First-principles data

| crystal | symmetry | case | method | remark | result |
|---|---|---|---|---|---|
| MgHg2S3 | Cmc21 | - | hybrid DFT (HSE06) | - | calculated electronic band gap 1.73 eV |
| tetragonal YbPb (101) surface | P4/mmm | 13.8 Å slab | DFT (r2SCAN) | doubtful | mean NN distance 3.334 Å; distance between the top and bottom atomic planes of the slab 11.27 Å; minimum interatomic distance 3.318 Å |
| orthorhombic YAlC | Cmcm | - | vdW-DF-cx | - | N(E) within ~0.2 eV of EF 0.137 states/eV per atom |
| tetragonal LiMgBN2 | I-4m2 | - | DFT (LDA) | doubtful: it includes the strain energy of another functional's geometry | enthalpy of formation -1.14 eV/atom |
| monoclinic ordered SnSSe0.75Te0.25 | Cm | Ga incorporated on the Sn sublattice (site 3 of 3), 1/8 substitution | DFT (r2SCAN) | - | substitution energy 0.46 eV |
| Sr2MgPd4Si3 | P-4m2 | neutral Si interstitial, 40-atom cell | MS0 | - | N(E) within ~0.4 eV of EF 0.437 states/eV per atom |
| monoclinic ordered MoSe1.6Te0.4 | Cm | atomically thin sheet, 1-layer | r2SCAN+D3(BJ) | - | E_vac − E_VBM 5.38 eV |
| hexagonal NiNbP2 | P6_3/mmc | Ta incorporated on the Nb sublattice, 1/8 substitution | DFT (r2SCAN) | - | substitution energy 0.25 eV |
| ScAl2N3 | Cm | C substituting for N (site 2 of 6), 5.56% C | DFT (r2SCAN) | - | cell spin magnetic moment 0.998 Bohr magnetons; largest single-site spin moment (m_max) 0.321 Bohr magnetons |
| orthorhombic ordered Ta0.5Nb0.5Mo (010) surface | Cmm2 | 6.9 Å slab | r2SCAN+SOC | doubtful: it includes the strain energy of another functional's geometry | specific surface energy 2.78 J/m2 |
| orthorhombic Mg5Sc3 | Cmmm | neutral Mg vacancy (site 3 of 3), simulation box of 32 atoms | DFT (r2SCAN) | - | N(E) within ~0.4 eV of EF 0.878 states/eV per atom |
| tetragonal AlSb | P4_2/mnm | neutral Al vacancy, aluminum-rich, 32 atoms/cell | MACE-MPA-0+D3(BJ) (machine-learned potential) | - | defect formation enthalpy ΔHf 1.24 eV |